First-principles data

According to PBEsol on HSE06 geometries, an O–Si defect pair (O_C–Si_C) in 4H-carborundum (4H polytype, charge +1, spin 1/2, on the hexagonal site of C and the quasi-cubic site of C, about Cs symmetry, nucleus: Si with 4 Si at 2.15 to 2.20 Å, part of the defect, 3.12 Å from the atom with the most spin) (remark: this charge is never the stable one; the isotropic part lacks core polarization) has an isotropic ²⁹Si hyperfine parameter A_iso of 2.95 MHz and a silicon-29 dipolar hyperfine coupling constant (A∥ − A_iso)/2 of -0.66 MHz.